First-principles data

When magnesium beryllium oxide (MgBeO2) (space group No. 33) is calculated with HSE06, the calculated Eg is 6.55 eV.
When cesium manganate(VI) (space group No. 62) (double counting: following, kelvin: 600) is calculated with PBEsol+DMFT at 600 K, paramagnetic, the Eg (DMFT, paramagnetic) is 0.0 eV, the largest long-time local moment (z component, paramagnetic DMFT) is 0.9 μB and the largest DMFT instantaneous local moment m_inst along the spin quantisation axis is 1.90 μB.
We ran a learned potential (on structures that it relaxed and DFT didn't) on sodium tetrathioantimonate (space group No. 217) (ion: Na, by: vacancy, directions: 1) and found that its ML-potential V_Na hopping barrier E_mig for the easiest percolating pathway is 0.07 eV.
When lead lutetium oxide (PbLu2O4) (space group No. 63) is calculated with r²SCAN, the ΔE vs. competing phases is 120 meV per atom.